Simulation summary

Task: estimate the r2SCAN+rVV10 result for the 6-cation-layer free-standing (001) slab of C2/m θ-Al$_2$O$_3$ (indexed on a 11.8 × 2.9 × 5.6 Å cell, 2×1 cell, with 1 × (O added as a peroxide) on each face per 34 Å² cell) (remark: not checked against measurements).
Answer: mean bond length of peroxide O bound to 2 cations (at the surface) 1.93 Å and mean Bader charge of peroxide O bound to 2 cations (at the surface) -0.86 e

Task: estimate the rev-vdW-DF2 result for W on Se's site in free-standing monolayer WSSe (Janus 2H) (remark: such values missed their lab check).
Answer: (+1/+2) thermodynamic transition level above the valence band edge -0.50 eV, (+1/+2) thermodynamic transition level below the conduction band edge 2.24 eV, (+2/+1) transition level referenced to vacuum -6.14 eV, (0/+1) thermodynamic transition level above the valence band edge 0.59 eV, (0/+1) thermodynamic transition level below the conduction band edge 1.15 eV and (+1/0) transition level referenced to vacuum -5.05 eV

Q: What does r2SCAN+rVV10 give for HfO$_2$ (Pca2₁) ((111) thin film, +2% biaxial misfit strain, collective polarization reversal with O²⁻ moving across the cation layers, via space group Pbcm)?
A: The V/N$_{cation}$ at the transition state is 33.22 Å3 and the calculated band-gap energy (at the transition state) is 4.79 eV.

Q: What does r2SCAN ΔSCF on r2SCAN+rVV10 geometries give for a surface Mo atom (bonded to O and 10 Mo; 1.2 Å below the surface's top heavy atom; one of 8 alike) of Mo(110), with half a layer of O in threefold hollows (2×1)?
A: The E$_B$(Mo 3d5/2) (E$_F$ = 0, calibrated to one experimental line) is 228.05 eV, the Mo 3d5/2 chemical shift referenced to the substrate's own Mo 3d5/2 line is 0.16 eV, the Mo 3d5/2 initial-state shift vs. the substrate line is 0.25 eV and the final-state term of ΔE$_B$(Mo 3d5/2) relative to the substrate peak is -0.09 eV.

Task: estimate the r2SCAN+rVV10 result for acetone adsorbed on TiN(111), with a full layer of O in the places of the next N, and H on one O in three (intact molecule, surface coverage 1.08 nm^-2) (remark: an idealized termination).
Answer: deformation energy of the substrate 0.04 eV, molecular deformation energy on adsorption 0.04 eV, interaction energy between the deformed adsorbate and the deformed surface -0.76 eV and ΔE$_c$,nl on adsorption (nonlocal dispersion term) -0.29 eV

Task: estimate the ωB97M-V without VV10//ωB97X-D3(BJ) result for gaseous AsH3 (name: arsine) (remark: not checked against measurements).
Answer: mean static electronic polarisability 5.28 Å3

Task: estimate the r2SCAN result for an O atom (bonded to 2 In, 1 Ga and 1 Zn; 2.87 Å from the defect) at an O vacancy holding two H (charge +2; as one H on metal and a hydroxyl; the missing O was bonded to 2 Ga and 1 Zn; nearest metals Ga at 1.9 Å, Ga at 1.9 Å, Zn at 2.6 Å, In at 3.6 Å and Ga at 3.8 Å) in InGaZnO$_4$ in a low-density amorphous state at 5.24 g/cm³ (remark: not checked against measurements; a learned potential made the glass; without the cell's charged background, about 0.2 eV higher per unit of positive charge; with the core hole its sign may differ).
Answer: O 1s BE shift (initial state only) vs. mean O BE of the defect-free film 0.23 eV and initial-state O 1s core-level shift (CLS) from the same atom's binding energy in the pristine structure 0.22 eV

Task: estimate the ωB97X-D3(BJ) result for the exchange reaction RhCl(CO)$_2$(g) + AlH$_3$(g) → RhH(CO)$_2$(g) + AlH$_2$Cl(g).
Answer: TS entropy at 298 K and 1 bar relative to separated reactants (singlet pathway, step 2 of 2) -161.6 J/(mol K) and ZPE correction to the TS enthalpy relative to the isolated reactants (singlet surface, step 2 of 2) 10.9 kJ/mol